{"formula": "Sc2Zr2BiAs", "sg": "I4mm, tetragonal", "xc": "r2SCAN", "plasma frequency [eV]": 3.21, "rms Fermi velocity [×10⁵ m/s]": 2.91, "resistivity times mean free path [×10⁻¹⁶ Ω m²]": 15.7, "lowest plasma frequency [eV]": 2.29, "highest plasma frequency [eV]": 3.58, "resistivity times mean free path along best axis [×10⁻¹⁶ Ω m²]": 12.4}
{"formula": "Na8As2Po", "sg": "Immm, orthorhombic", "xc": "r2SCAN+rVV10", "mean Bader charge (Na) [e]": 0.78, "mean Bader charge (As) [e]": -2.28, "mean Bader charge (Po) [e]": -1.71}
{"formula": "ScGe", "sg": "I4_1/amd, tetragonal", "xc": "r2SCAN", "mean interband ε2 from 800 to 2500 nm": 22}
{"formula": "YZrB4", "sg": "Immm", "xc": "r2SCAN", "states at the Fermi level per eV per atom of its element (Y 4d)": 0.34, "states at the Fermi level per eV per atom of its element (Zr 4d)": 0.49, "states at the Fermi level per eV per atom of its element (B 2p)": 0.078}